Simulation summary

## BaOsF$_6$ [R-3m]
SCAN+rVV10 results
maximum local spin moment: 1.616 μ_B

## Eu$_2$H$_3$F [P-3m1]
DFT (PBEsol) results
elastic stiffness coefficient c$_{13}$: 35.70 GPa
elastic stiffness coefficient c$_{33}$: 70.18 GPa
elastic stiffness coefficient c$_{44}$: 31.94 GPa
maximum local spin moment: 6.610 μ_B
Poisson's ratio (Hill): 0.290
polycrystalline longitudinal elastic wave velocity v$_l$: 3.618 km/s

## PbSiCSn [Pmm2]
optB88-vdW results
D(E) averaged from about 0.2 eV below to about 0.2 eV above E$_F$: 0.288 states/eV per atom

## Sr$_3$Cu$_2$Fe$_2$O$_5$S$_2$ [I4/mmm]
DFT (PBEsol) results
cell volume per atom: 13.8 Å³ per atom

## Ge$_2$C [C222$_1$]
DFT (PBEsol) results
D(E) averaged from about 0.4 eV below to about 0.4 eV above E$_F$: 0.091 states/eV per atom
G$_H$: 82.59 GPa
polycrystalline Young's modulus (Hill): 198.5 GPa
Poisson's ratio (Hill): 0.202
polycrystalline longitudinal elastic wave velocity v$_l$: 6.006 km/s
polycrystalline shear wave velocity: 3.671 km/s

## C$_{14}$H$_{10}$Bi$_4$ [P-1]
rVV10 results
remark: doubtful: the k-mesh, or the interpolation on it, may be too coarse
K$_0$: 19 GPa

## C15 PuNi$_2$ [Fd-3m]
DFT (PBEsol) results
remark: doubtful: the cell is unstable against strain in DFT
G$_H$: 60.51 GPa
polycrystalline Young's modulus (Hill): 160.2 GPa
elastic stiffness coefficient c$_{11}$: 222.3 GPa
elastic stiffness coefficient c$_{12}$: 115.4 GPa
elastic stiffness coefficient c$_{44}$: 65.74 GPa
Poisson's ratio (Hill): 0.323

## InGa3P2Sb2 [Cmm2], -3% uniaxial strain along [100]
r²SCAN+rVV10 results
remark: doubtful: the gap is so narrow that the bands may be crossed or inverted
calculated electronic band gap: 0.03 eV

## Zr$_3$MoC$_4$ [I4/mmm]
DFT-LDA results
cell volume per atom: 11.8 Å³ per atom

## Pt$_6$Ni$_5$Si [Cmmm]
PET-OMat-S (machine-learned potential) results
G$_H$: 70.55 GPa
polycrystalline Young's modulus (Hill): 190.8 GPa
Poisson's ratio (Hill): 0.352
polycrystalline longitudinal elastic wave velocity v$_l$: 4.474 km/s
polycrystalline shear wave velocity: 2.136 km/s
θ$_D$^el: 301.5 K

## Pb2SnS3 [Pmmn]
DFT-LDA results
remark: doubtful: it includes the strain energy of another functional's geometry
ΔH$_f$: -0.55 eV atom⁻¹

## MoSe$_2$ (molybdenum(IV) selenide) [P-6m2], at a pressure of 2 GPa
MACE-MPA-0+D3(BJ) (machine-learned potential) results
cell volume per atom: 20.0 Å³ per atom